Formula, Space group, Method, Remark, Result
Co₂Al₅, "P6₃/mmc, hexagonal", GGA-PBEsol, -, density of states within about 0.4 eV of the Fermi level 0.275 states/eV per atom
GaAlO₃, "R3c, rhombohedral", r²SCAN, doubtful: it includes the strain energy of another functional's geometry, formation energy -2.66 eV/atom